PBEsol gives RuCoCu2Al5 (Imm2, No. 44) a density of states within about 0.2 eV of the Fermi level of 0.562 states/eV per atom, a spin polarisation near the Fermi level of -3.39 % and a largest spin moment on one atom of 1.003 μB.
HSE06 predicts that vanadium replacing Nb in Nb4Mo5 (I4/mmm, No. 139) (1 out of 12) has a density of states within about 0.4 eV of the Fermi level of 0.494 states/eV per atom.
HSE06 predicts that Ru replacing Ta in Ta2O5 (Cmmm, No. 65) (1 out of 8) (remark: doubtful: differences from other cells or methods may come from unequal k-meshes, smearings or other settings) has a largest spin moment on one atom of 1.704 μB.
HSEsol predicts that Te replacing S (site 6 of 6) in TaWS3Se (Pm, No. 6) (1 out of 12) (remark: doubtful: the cells may differ in a second way, such as a distortion that only some of them made, so their differences needn't come from the stated change) has a density of states within about 0.4 eV of the Fermi level of 0.249 states/eV per atom.
HSE12 predicts that the (010) facet of YNiGa (Pnma, No. 62) (8.5 Å thick film) has a work function of 3.79 eV.
rVV10 predicts that TiSn3SAsSe6 (Cm, No. 8) (long dopant–dopant distance) (remark: doubtful: the reference from which the result counts may be unsound) has an interaction energy of the pair (negative for attraction) of -0.016 eV.
optPBE-vdW predicts that As replacing Te (site 1 of 2) in In4Te2SeS (R3m, No. 160) (1 out of 8) has a calculated widest gap near the Fermi level of 0.234 eV and a calculated gap between filled and empty levels of 0.000 eV.
r2SCAN+rVV10 predicts that the (010) facet of Ti4Fe2As3 (Amm2, No. 38) (16.6 Å thick film) (remark: doubtful) has a density of states within about 0.2 eV of the Fermi level of 0.533 states/eV per atom, a spin polarisation near the Fermi level of -30.99 % and a largest spin moment on one atom of 3.025 μB.
LDA+U predicts that an atomically thin sheet of NiTa2F12 (P-1, No. 2) (2L) has an ionization potential of 9.23 eV.
PET-OMAD-S (machine-learned potential) gives NbPt2Se2STe3 (Cm, No. 8) (remark: doubtful: it includes the strain energy of another functional's geometry) an energy of formation of -0.41 eV per atom.
r²SCAN predicts that a neutral Sn-site vacancy (site 2 of 4) in Sn4GeSi9 (Cm, No. 8) (relative to the pure elements, supercell of 42 atoms) has a defect formation energy of -0.19 eV.
OFR2 predicts that Sb replacing Ge in Zr5SnGe2 (Fmmm, No. 69) (1 out of 8) (remark: doubtful: it includes the strain energy of another functional's geometry) has a substitution energy of 0.33 eV.
HSE06 gives the (11-20) facet of Y5P4Sb (R-3m, No. 166) (8.0 Å thick film) (remark: doubtful) a calculated smallest direct gap of 0.724 eV.
LDA gives ZrTi2Sn2S10 (P3m1, No. 156) a calculated widest gap near the Fermi level of 0.338 eV and a calculated gap between filled and empty levels of 0.338 eV.
PBEsol gives Sc4BBr3Cl2 (P-1, No. 2) a density of states within about 0.4 eV of the Fermi level of 0.390 states/eV per atom.
r2SCAN+SOC gives the (100) facet of RuAl8 (I4/mmm, No. 139) (12.6 Å thick film) a surface energy of 1.05 J/m².
vdW-DF-cx+SOC predicts that TiCrIrZn (F-43m, No. 216) has a net moment of 0.73 μB per atom.
PBEsol gives Mg replacing Ni in BaNiO3 (P63mc, No. 186) (1 out of 6) a substitution energy of -0.85 eV.
HSE06 predicts that the (010) surface of NiCu5 (Amm2) (5.0 Å film) has a calculated band gap of 0.00 eV.
PBEsol gives a neutral Pd-site vacancy (next to 12 Pd) in Pd4Ag (R-3m, No. 166) (supercell of 35 atoms) a density of states within about 0.4 eV of the Fermi level of 1.340 states/eV per atom.
HSE06 gives the (110) surface of HfMnIr2 (Fm-3m) (6.7 Å film) a net moment of 1.18 μB per atom.
r2SCAN+D3(BJ) gives RhNbSe2Te2 (Pm, No. 6) an energy of formation of -0.62 eV per atom.
PBEsol gives the (010) facet of Sc3AsSe2 (C2/m, No. 12) (11.5 Å thick film) a surface energy of 1.28 J/m².
r²SCAN predicts that La4InTe3 (I4/mmm) has a lattice constant a of 6.518 Å, a lattice constant c of 13.08 Å, a density of 6.296 g/cm³, a mean distance to the nearest neighbour of 3.252 Å and a shortest distance between two atoms of 3.241 Å.
HSE06+D3(BJ) predicts that a neutral I-on-Te antisite defect in HfTeHI (R3m, No. 160) (supercell of 28 atoms) has a calculated widest gap near the Fermi level of 2.042 eV and a calculated gap between filled and empty levels of 0.000 eV.
LDA predicts that a neutral Sb-on-Ga antisite (site 2 of 4) in Ga4AlAsSb4 (Cm) (30-atom cell, from the pure elements) (remark: doubtful: it includes the strain energy of another functional's geometry) has a defect formation energy of 1.65 eV.
WC predicts that Au has a density of states within about 0.4 eV of the Fermi level of 0.322 states/eV per atom.
PBEsol gives Ga replacing Al (next to 6 Al and 6 Ti) in Ti2Al3 (P4/m, No. 83) (1 out of 24) a density of states within about 0.4 eV of the Fermi level of 0.616 states/eV per atom.
HSE06 gives the (110) surface of YAl (Pm-3m) (5.0 Å film) (remark: doubtful: it includes the strain energy of another functional's geometry) a surface energy of 1.12 J/m².
optB88-vdW predicts that Te replacing I in Li3BrI2 (Imm2, No. 44) (1 out of 18) has a net spin moment of the cell of 1 μB and a largest spin moment on one atom of 0.717 μB.
r²SCAN gives Al replacing Mn in Ba2MnS3 (Pnma, No. 62) (Al doping level: 25%) (remark: not the ground state; doubtful: the moment doesn't fit the electron count, so bands are partly filled on this k-mesh) a net spin moment of the cell of 14.4 μB and a largest spin moment on one atom of 4.257 μB.
r²SCAN gives In replacing Mo in MoP2 (Cmc21, No. 36) (1 out of 12) a lattice constant a of 3.205 Å, a lattice constant b of 11.27 Å, a lattice constant c of 5.027 Å, a mean distance from the doped site to its 7 nearest neighbours of 2.676 Å and a change in volume per atom of 2.495 %.